Calculated properties

Mg2La8In (C2/m), (001) slab, film 15.2 angstroms in thickness | r2SCAN+SOC | density of states within about 0.2 eV of the Fermi level 1.108 states/eV per atom
InGaNAs (Cm), (010) slab, film 3.7 angstroms in thickness | HSE12s (remark: doubtful: this k-mesh is coarse for a metal) | electron affinity 3.43 eV
Y4AuAl3 (P4/mmm), (110) slab, film 5.0 angstroms in thickness | TM (remark: doubtful: it includes the strain energy of another functional's geometry) | surface energy 1.31 J/m2
PbAt2 (R-3m), sheet, 3 layers | DFT (PBEsol) | electron affinity 4.04 eV